DFT results

Within harmonic transition-state theory on r²SCAN+rVV10//rev-vdW-DF2, the reaction N2H4* → 2 NH2* on Ru(10-15) precovered with 1.2 dmbd per nm² (1.69 nm² cell, dmbd: 2,3-dimethylbutadiene) (remark: the same calculation in rev-vdW-DF2 missed its lab check on clean surfaces' barriers; any barrier to entering the layer is left out) is found to have a log10 of the probability of reaction per impinging gas molecule at 300 °C, provided the layer does not block it of 0.0.
Within r²SCAN+rVV10, the reaction Si-O + HF → Si-F + H-O of one molecule with one Si-O bond in vitreous Y2Si2O7 (prior to gas exposure, at one typical 1.64 Å bond between the Si to be attacked (bound to 4 O) and the leaving O (bound to 2 Si, bond angle 134°)) (remark: a learned potential made the glass) is found to have a Bader charge on the attacked Si atom of 3.22 e and a q_Bader(leaving O) of -1.64 e.
Within PBEsol ΔSCF on r²SCAN+rVV10 geometries, an F atom (bonded to 3 Rh of the surface) of the adsorbed product of the step WF6 → WF5* + F* on uncovered (111) face of rhodium (areal coverage of 1.01 per square nanometer) (remark: its lab check passed, but had no case like this; the product may have lower forms) is found to have a F 1s binding energy (referenced to the Fermi level, calibrated to one measured line) of 682.78 eV.
an ordinary Al–O bond near the interface between the Al2O3 film and the Ge(001) surface (0.9 Å into the amorphous Al2O3 from interface 1, the upper (001) face of Ge against Al2O3, total charge 0, reaction: Al-O + HF → Al-F + H-O) was studied in HISS (remark: one path at one site in one model; a route with other bond changes is lower; not checked against measurements), where its saddle-point energy relative to the neutral site and HF at infinite separation equals 0.76 eV.
Within r²SCAN on HSE06 geometries, a substitutional Mg impurity adjacent to a substitutional Ge impurity (Mg_C–Ge_C) in cubic diamond (C) (charge +1, spin 1/2, about Cs symmetry, nucleus: C with 4 C at 1.49 to 1.54 Å, 2.42 Å from the atom with the most spin) is found to have a ∫(ρ↑ − ρ↓) dV over the atom's Voronoi cell of 0.015 electrons.
the reaction ScCp2Cl* → Sc(cyclo[CCHCHCHCH])CpCl* + H* on Al/Sc-terminated Al3Sc(111) precovered with 10.3 H per nm² (in-plane cell area 2.03 nm²) was studied in RPBE//rev-vdW-DF2, where its E_TS(covered) − E_TS(clean), both relative to the gas phase equals 0.77 eV.
Within PBEsol on r²SCAN geometries, Rh on the Mo site (Rh_Mo) in Mo3 Si1 in Pm-3n (remark: not checked against measurements) is found to have a heat of solution of rhodium (references: bulk Rh and bulk Mo) of 0.72 eV.
An In atom (neighbours O at 2.08, 2.19, 2.22, 2.23, 2.25 and 2.61 Å; nearest metal Ga at 3.09 Å; 3.42 Å from the defect) at an O vacancy with one H 2.7 Å away (charge 0; as H on metal; the missing O was bonded to 2 In and 2 Ga; the metals nearest to the vacant site are In at 1.9 Å, Ga at 2.1 Å, In at 2.2 Å, Ga at 2.5 Å and Ga at 3.6 Å) in amorphous oxide of In and Ga in the atomic ratio 2:1 was studied in HSE06 on r²SCAN geometries (remark: a learned potential made the glass; this form is never the stable one in HSE06), where its s-orbital spin population in the atom's PAW sphere equals 0.002 electrons, its p-orbital spin population in the atom's PAW sphere equals 0.001 electrons and its atomic d spin population ρ_d within the PAW radius equals 0.000 electrons.
The substitutional-interstitial W-C pair (W on the Mo site) in Mo in Im-3m (108-site supercell, pair separation 4.84 Å, 1 common host neighbor, C coordinated by 6 Mo) was studied in RPBE on rescaled r²SCAN geometries (remark: not checked against measurements), where its E_b (positive if bound) equals 0.013 eV.
The step running along the [0001] direction on the (10-10) facet of Co in P63/mmc ((6-1-50) vicinal slab, no reconstruction, step height 1 layer, terrace width 13.5 Å, short first interlayer spacing on the terrace, second-lowest-energy step-edge termination (PBEsol), minimum coordination number 5 at Co) was studied in r²SCAN+rVV10 on rescaled PBEsol geometries (remark: such dipoles came out smaller than the few measured ones), where its step dipole moment per repeat unit (positive when it reduces the work function) equals 0.344 D.
Cl on the C site adjacent to As on the Si site (Cl_C–As_Si) in 4H-SiC in P63mc (4H, q = +2, Si site with 4 C at 1.89–1.90 Å and C site with 4 Si at 1.89 Å) was studied in DFT (r2SCAN) (remark: such values missed their lab check), where its initial-state C 1s core-level binding-energy shift relative to the perfect crystal, averaged over 2 atoms 2.2 Å from the defect center equals 1.18 eV, its C 1s E_B(defective) − E_B(pristine) in the initial-state picture for an atom 2.3 Å from the defect centre equals 1.44 eV, its initial-state Si 2p core-level binding-energy shift relative to the perfect crystal, averaged over 3 atoms 3.0 Å from the defect center equals 1.64 eV, its initial-state C 1s core-level binding-energy shift relative to the perfect crystal, averaged over 2 atoms 3.4 Å from the defect center equals 1.04 eV, its initial-state Si 2p core-level binding-energy shift relative to the perfect crystal, averaged over 2 atoms 3.5 Å from the defect center equals 0.64 eV and its initial-state Si 2p core-level binding-energy shift relative to the perfect crystal, averaged over 2 atoms 3.6 Å from the defect center equals 0.56 eV.
Within r²SCAN with HSE06 band edges, Be on the Al site (Be_Al) in yttrium aluminum garnet (Y3Al5O12) (Wyckoff position 24d, 4-fold coordinated by O, mean distance 1.77 Å, chemical potentials at the lowest formation energy: Δμ(Be) = -4.85 eV, Δμ(Al) = -6.85 eV (referenced to the elements)) (remark: not checked against measurements) is found to have a formation energy at the VBM for charge state +2 of 0.39 eV, a formation energy at the VBM for charge state -1 of 3.45 eV and a formation energy with the Fermi level at midgap of 0.32 eV.
interstitial C near the interface of SiO2 on the polar faces of 4H-SiC (model 3) (1.3 Å into the amorphous SiO2 from interface 1, the Si face, (0001), of 4H-SiC against SiO2, bonded to 1 O + 1 Si at charge +2, bonded to 1 O + 2 Si at charge -2) was studied in DFT (r2SCAN) (remark: one site in one model; shallow levels aren't counted; includes a wider rearrangement of the stack), where its favoured charge state with the Fermi energy at the 4H-SiC VBM equals 1 e and its stable charge state for E_F at the 4H-SiC conduction band minimum equals -1 e.
bond scission in adsorbed SiF2I2 yielding SiF2I* + I* on the Ni/Si termination of NiSi(010) (Miller indices for b < a < c) was studied in harmonic transition-state theory on rev-vdW-DF2 (remark: this method missed its lab check on barriers), where its log10 of the forward rate coefficient in s⁻¹ at 200 °C equals 11.3, its log10 of the forward rate coefficient in s⁻¹ at 300 °C equals 11.5, its log10 of the forward rate coefficient in s⁻¹ at 400 °C equals 11.6, its log10 k_b (s⁻¹ per site, unit coverages) at 300 °C equals -1.2 and its log10 γ at 300 °C, γ = reaction probability per gas-surface collision equals -0.4.
An N atom (bonded to 6 Ta at 2.17 to 2.30 Å; 3.1 Å from the defect's centre; 2.2 Å into the electrode from the electrode's other outer plane) at an N vacancy (4.4 Å into the electrode from the electrode's outer plane) in a stack of amorphous HfO2 between TaN(001) electrodes with 4.8 more O per nm² was studied in DFT (r2SCAN) (remark: one small model of the interface; the stack has a lower, rebuilt form), where its nitrogen net charge from Bader partitioning of the ground-state density equals -1.83 e.
Within r²SCAN+rVV10, substitutional lanthanum at the Hf site in the 180° polarization domain wall lying on (010) in Pca2_1 Hf0.5Zr0.5O2 (same tetragonal pattern either side, aligned polar layers, cations layer-ordered with planes alternating along c, biaxial strain of -1% across the polar axis, charge state -1, defect position (0, 0, 0) relative to the non-polar parent cell, one defect per 53 Å² of wall, wall stepping with oxygen held in its cation tetrahedron) (remark: not checked against measurements; the wall slides freely from some places; uncorrected for its images' field, which can attract the wall) is found to have a maximum cumulative energy rise as the domain wall passes the defect, easier direction of 0.423 eV and an overall barrier to wall passage through the defect, higher-barrier direction of 0.635 eV.